Simulation summary

crystal	space group	theory	volume per atom [Å3/atom]
Ti2AgAl3	Cmmm	DFT (LDA)	15
MgCN2 (magnesium cyanamide)	R-3m, rhombohedral	MACE-MPA-0 (machine-learned potential)	12